amorphous Sb37Te63 was studied in r2SCAN with HSE06's shift (remark: a learned potential made the glass), where its refractive index at 1550 nm equals 5.182.
Within r2SCAN with HSE06's shift, a-Sb8Te74Se18 (remark: a learned potential made the glass) is found to have a refractive index at 1550 nm of 4.761.
a-Ge18Se29Te27S26 was studied in r2SCAN with HSE06's shift (remark: a learned potential made the glass), where its refractive index at 1550 nm equals 2.889.
a-As35Se35Te30 was studied in r2SCAN with HSE06's shift (remark: a learned potential made the glass), where its refractive index at 1550 nm equals 3.522.
Within r2SCAN with HSE06's shift, a-Ga8Se92 (remark: a learned potential made the glass) is found to have a refractive index at 1550 nm of 2.673.
Within r2SCAN with HSE06's shift, a-Ge20Se64S16 (remark: a learned potential made the glass) is found to have a refractive index at 1550 nm of 2.373.
a-Si31Ge27S22Se20 was studied in r2SCAN with HSE06's shift (remark: a learned potential made the glass), where its refractive index at 1550 nm equals 2.932.
a-Ge38Sb15Te47 was studied in r2SCAN with HSE06's shift (remark: a learned potential made the glass), where its refractive index at 1550 nm equals 5.039.
a-Ge13Se73Te14 was studied in r2SCAN with HSE06's shift (remark: a learned potential made the glass), where its refractive index at 1550 nm equals 2.888.
amorphous As39Te34S27 was studied in r2SCAN with HSE06's shift (remark: a learned potential made the glass), where its refractive index at 1550 nm equals 3.569.
a-Ge33Sb26Te30S11 was studied in r2SCAN with HSE06's shift (remark: a learned potential made the glass), where its refractive index at 1550 nm equals 4.971.
Within r2SCAN with HSE06's shift, a-Ge45Sb25Te30 (remark: a learned potential made the glass) is found to have a refractive index at 1550 nm of 5.225.
Within r2SCAN with HSE06's shift, a-As39Ge26S35 (remark: a learned potential made the glass) is found to have a refractive index at 1550 nm of 3.005.
a-Si21Se79 was studied in r2SCAN with HSE06's shift (remark: a learned potential made the glass), where its refractive index at 1550 nm equals 2.257.
a-Ge40Sb26Se20Te14 was studied in r2SCAN with HSE06's shift (remark: a learned potential made the glass), where its refractive index at 1550 nm equals 4.774.
Within r2SCAN with HSE06's shift, a-Ge36Te39S25 (remark: a learned potential made the glass) is found to have a refractive index at 1550 nm of 3.424.